Computed values

At the ωB97M-V//ωB97X-D3(BJ) level, gaseous MoOFCl (name: chlorofluorooxomolybdenum) shows a Mo 4d AO contribution to the excess-electron MO (optimized anion) of 71 %, a Mo 5s AO contribution to the excess-electron MO (optimized anion) of 25 % and a r_rms of the extra electron's orbital in the relaxed anion of 1.5 Å.
According to r²SCAN, a Zn atom (neighbours O at 1.89, 1.96, 2.06 and 2.15 Å; nearest metal Zn at 2.69 Å; 4.09 Å from the defect) at interstitial H (charge 0; as H on metal; nearest metals Zn at 1.6 Å, Zn at 1.7 Å, Zn at 2.6 Å, Zn at 2.7 Å and Ga at 3.3 Å) in gallium zinc oxide (amorphous, 1 Ga per 5 Zn) (remark: a learned potential made the glass; the structure isn't a minimum in HSE06; this form is never the stable one in HSE06) has a s-projected atomic spin population (PAW sphere) of -0.003 electrons, an atomic p spin population (PAW sphere) of -0.001 electrons and a d-projected spin population within the atomic PAW sphere of 0.018 electrons.